At the SOGGA level, a neutral Ni antisite on the Cu site (site 3 of 3) in Pt2NiCu5 (space group Pbam, #55) (32-atom simulation cell, with respect to the elemental phases) (remark: doubtful: it includes the strain energy of another functional's geometry) shows a defect formation enthalpy ΔHf of 0.2 eV.
At the BEEF-vdW level, Ag substituting for Pd in Pd2Cu13 (space group P-1) (1 in 4) (remark: doubtful: it includes the strain energy of another functional's geometry) shows a substitution energy E_sub of 0.7 eV.
At the DFT (PBEsol) level, Ni2HfGe2 (space group I4/mmm, #139) shows a C33 of 255.6 GPa, a C44 of 66.50 GPa, a ν (Hill average) of 0.355, a longitudinal sound velocity vl (polycrystalline) of 4.853 km s⁻¹, a polycrystalline transverse sound velocity of 2.303 km s⁻¹ and a Debye characteristic temperature from elastic data of 317.9 K.
At the MGGAC level, an ultrathin sheet of Hf2S3Se (space group P21/m, #11) (1L) shows a calculated energy band gap of 1.6 eV.
According to DFT (r2SCAN), VMoPt12Pd2 (space group I4/mmm, #139) has a ρ_calc of 18.65 g/cm3, a nearest-neighbor distance averaged over all atoms of 2.730 Å, a unit-cell edge length a of 5.541 Å, a lattice parameter c of 15.66 Å, an average distance d_avg from V to the 12 nearest atoms of 2.733 Å and an average distance d_avg from Mo to the 12 nearest atoms of 2.742 Å.
At the hybrid DFT (HSE06) level, P substituting for S (next to 3 In and 1 Rh) in RhIn2S4 (space group Imma) (1 in 16) shows a substitution energy E_sub of 0.7 eV.
At the hybrid DFT (HSE06) level, a (001) slab of TaSi (space group P213, #198) (7.5 Å thick film) (remark: doubtful) shows an electron work function of 4.0 eV.
At the DFT (PBEsol) level, Ta4CrW3N4 (space group I4mm, #107) shows a longitudinal sound velocity vl (polycrystalline) of 6.062 km s⁻¹, a polycrystalline transverse sound velocity of 3.429 km s⁻¹ and a Debye characteristic temperature from elastic data of 497.1 K.
According to hybrid DFT (HSE06), La2TiRh4Si3 (space group C222, #21) has a DOS within ~0.4 eV of EF of 0.470 states/eV per atom.
At the DFT (PBEsol) level, a (0001) slab of Co2Ga2Sn (space group P-3m1, #164) (4.9 Å thick film) shows a surface energy σ of 1.6 J m-2.
According to DFT (LDA), Pd substituting for Be in orthorhombic BeSiN2 (space group Pna21) (1 in 8) has a total magnetic moment per cell of 1.93 μB and a maximum site-projected spin moment of 0.943 μB.
According to hybrid DFT (HSE06), a (100) slab of Ti3Zn2Ga (space group Cmmm, #65) (5.9 Å thick film) has a DOS within ~0.2 eV of EF of 0.654 states/eV per atom.
At the PBEsol+U level, a neutral Cu vacancy in Ba2UCu2S5 (space group C2/m, #12) (30-atom supercell) (remark: doubtful: the moment doesn't fit the electron count, so bands are partly filled on this k-mesh) shows a total magnetic moment per cell of 5.129 μB and a maximum site-projected spin moment of 1.777 μB.
According to DFT (r2SCAN), As on the Rh site in WRh3 (space group P63/mmc, #194) (on 1 of 18 sublattice sites) has a substitution energy E_sub of 1.3 eV.
According to hybrid DFT (HSE06), a (100) slab of SrIrCoB2 (space group I-4m2, #119) (5.6 Å thick film) (remark: doubtful: it includes the strain energy of another functional's geometry) has a surface energy σ of 2.1 J m-2.
According to hybrid DFT (HSE06), a (010) slab of Cd4S3Te (space group Cm, #8) (6.4 Å thick film) has a surface energy σ of 0.3 J m-2.